DFT results

With Boltzmann equation in r²SCAN+rVV10, with Br's mass set to 127.6, we obtain for Ba4Se3Br in I4/mmm (temperature: 300, grain: 20, mass of: Br, mass: 127.6) a mean relative phonon linewidth at 300 K (BTE, r2SCAN, one element's mass changed) of 1.00 %, a relative coherence contribution to the lattice thermal conductivity at 300 K (BTE, r2SCAN, one element's mass changed) of 1.00 %, a r2SCAN BTE 4ph share of heat-carrying phonon scattering at T = 300 K with mass substitution on one element of 17.0 % and a phonon MFP at 50% κ$_L$ accumulation at 300 K from the r2SCAN BTE with the atomic mass of one element modified of 40.4 nm.